DFT results

compound & symmetry & functional & absorption of a small sphere in water (400 to 700 nm) [μm²/μm³] & absorption of a small sphere in water (700 to 1350 nm) [μm²/μm³] \\
\hline
SrCa2LaCu & P4/mmm & r²SCAN & 47 & 6.4 \\
KMo3S3 & P63/m & r2SCAN+rVV10 & 4.9 & 0.95 \\
Ba2Al7Sn & P-4m2 & r²SCAN & 11 & 4.1 \\
InTe3 & Cmcm & r2SCAN+rVV10 & 17 & 3.6 \\
Sc2Po3 & C2/m & r2SCAN+rVV10 & 13 & 1.9 \\
Mg5BiSb2 & Immm & r2SCAN+rVV10 & 12 & 5.1 \\
AmTc2O8 & P-3m1 & r2SCAN+rVV10 & 7.1 & 13 \\
BaAu11Zn & C2/m & r²SCAN & 27 & 3.6 \\
Ca2Ag2Ge & C2/m & r²SCAN & 27 & 8.2 \\
Ta6Nb5Pt & Immm & r²SCAN & 14 & 3.7 \\
Ti4ZnGa11 & P4mm & r²SCAN & 9.3 & 3.8 \\
Sr2PdAg3Zn4 & P-4m2 & r²SCAN & 27 & 3.0 \\